## Ti2MoC2Si (P3m1)
vdW-DF2 results
volume: 13 Å³ per atom

## TiPdIn (Cmcm)
DFT-PBEsol results
volume: 17 Å³ per atom

## W2NiAl3 (R-3m)
DFT-r2SCAN results
volume: 14 Å³ per atom

## ScIrCoIn (F-43m)
DFT-r2SCAN results
volume: 16 Å³ per atom